Formula & Space group & Case & Theory & Remark & Result & lab value \\
\hline
MoIrRu3Ni3 & P-4m2 & - & HSE06 & - & density of states within about 0.2 eV of the Fermi level 0.689 states/eV per atom & - \\
Ca2YSbO6 & Fm-3m & - & LDA & - & mean electron mass 0.37 m_e & - \\
Ag3AsSe3 & R3c & (0001) in-plane biaxial strain of +1.5%, no out-of-plane cell relaxation & mBJ & - & hole mass (harmonic mean over directions) 0.492 m_e & - \\
HfMo5 & Cmmm & keeping the TiMo5 lattice & PBEsol & - & density of states within about 0.2 eV of the Fermi level 0.453 states/eV per atom; shear modulus (Hill average) 120.1 GPa; Young's modulus (Hill average) 316.8 GPa; Poisson's ratio (Hill average) 0.319; longitudinal speed of sound in a polycrystal 6.154 km/s; transverse speed of sound in a polycrystal 3.172 km/s & - \\
Al4SnC2Se & P-6m2 & - & PET-OMat-S (machine-learned potential) & - & elastic constant C44 21.99 GPa; Poisson's ratio (Hill average) 0.298 & - \\
Cs2U2O7 & C2/m & under biaxial strain of +2.25% in the (001) plane & PBEsol & - & volume 20.0 Å³/atom & - \\
AgAu7CuSn2 & Cm & - & PBEsol & - & volume 18.2 Å³/atom & - \\
TiAu2Al & P4/mmm & - & PBEsol & - & net moment 0.23 μB/atom & - \\
RuRh2Al3 & P4/mmm & - & MACE-MPA-0 (machine-learned potential) & - & elastic constant C44 121.4 GPa; Poisson's ratio (Hill average) 0.243; longitudinal speed of sound in a polycrystal 6.824 km/s; transverse speed of sound in a polycrystal 3.976 km/s; elastic Debye temperature 550.8 K & - \\
La2FeZnO6 & R-3 & - & PBEsol & - & density of states within about 0.2 eV of the Fermi level 0.573 states/eV per atom; spin polarisation near the Fermi level -99.95 %; largest spin moment on one atom 1.702 μB & - \\
Ba2TiSnO6 & P4/mmm & +3.6% [001]/[110] shear strain & WC & - & mean electron mass 0.39 m_e & - \\
Mo2As3 & C2/m & under biaxial strain of +1.6% in the (001) plane & HSE06 & - & density of states within about 0.2 eV of the Fermi level 0.288 states/eV per atom & - \\
NbCo5 & Cmmm & AFM, alternating (100) planes & r²SCAN & doubtful: it includes the strain energy of another functional's geometry & energy relative to the ferromagnetic start 249.4 meV per Co atom & - \\
Ti3Ag3Pt2 & R-3m & - & SevenNet-l3i5 (machine-learned potential) & - & energy of formation -0.23 eV/atom & - \\
Co6NiGe2Si2 & P3m1 & - & SCAN & - & density of states within about 0.4 eV of the Fermi level 0.580 states/eV per atom; spin polarisation near the Fermi level -27.57 %; largest spin moment on one atom 1.902 μB & - \\
MnFe5Co6 & Cmmm & - & PBEsol & doubtful & energy of formation 0.04 eV/atom & - \\
Zr4RhPdP2 & Pm & - & HSE06 & - & density of states within about 0.2 eV of the Fermi level 0.464 states/eV per atom & - \\
MgMn5Te6 & P3m1 & - & HSE06 & - & mean electron mass 2.05 m_e & - \\
Nb6Pd3Au & Amm2 & - & WC & doubtful & density of states within about 0.2 eV of the Fermi level 0.834 states/eV per atom & - \\
Sr3Ag2Zn2Sb4 & P-3m1 & +2.25% [1-100]/[0001] shear strain & r²SCAN & - & density of states within about 0.4 eV of the Fermi level 0.073 states/eV per atom; energy relative to the unstrained cell 0.835 meV/atom; shear stress 0.437 GPa & - \\
CsCl-type TlBr & Pm-3m & - & GLLB-SC & - & calculated band gap 3.71 eV & band gap 2.68 eV (CsCl type, indirect) \\
Al5NPAs3 & Imm2 & keeping the Ga5NPAs3 lattice & TASK & - & calculated band gap 1.95 eV & - \\
Ag5Cu & P4/mmm & - & MACE-MPA-0 (machine-learned potential) & without LO-TO splitting & top optical phonon 171 cm-1 & - \\
SiH4 & I-43m & (111) in-plane biaxial strain of -2.4%, no out-of-plane cell relaxation & HSE06+D3 & doubtful & hole mass (harmonic mean over directions) 1.347 m_e & - \\
C4H8N3O4As & P1 & pressure: 0.5 GPa & rVV10 & doubtful & hole mass (harmonic mean over directions) 4.672 m_e & - \\
KNiGaF6 & P312 & - & BEEF-vdW & - & net moment 0.22 μB/atom & - \\
CaFe2B2 & I4/mmm & pressure: 2 GPa & MS0 & - & density of states within about 0.2 eV of the Fermi level 0.266 states/eV per atom; spin polarisation near the Fermi level -41.28 %; largest spin moment on one atom 1.089 μB & - \\
LiLuTe2 & R-3m & - & PBEsol & - & elastic constant C13 20.01 GPa; elastic constant C33 58.68 GPa; elastic constant C44 20.64 GPa; Poisson's ratio (Hill average) 0.234; longitudinal speed of sound in a polycrystal 3.180 km/s; transverse speed of sound in a polycrystal 1.874 km/s & - \\
SrP3 & C2/m & pressure: 3 GPa & r²SCAN & - & volume 21.1 Å³/atom & - \\
Ta2Mo2CN3 & P3m1 & -0.5% uniaxial strain parallel to [0001] & PET-MAD-S 1.6 (machine-learned potential) & - & volume 10.6 Å³/atom & - \\
CoAl6Ge2 & P-62c & - & MACE-MPA-0 (machine-learned potential) & - & highest zone-centre vibration of the computed cell 336.2 cm⁻¹ & - \\
CSi5 & C222 & under biaxial strain of +4.5% in the (010) plane & M05-2X & - & calculated band gap 2.25 eV & - \\